Task: estimate the PBEsol result for MgZrPdCu in F-43m.
Answer: theoretical energy band gap 0.00 eV

Q: What does HISS give for orthorhombic SrZn₂GaGe in Imm2, no. 44?
A: The theoretical energy band gap is 0.00 eV.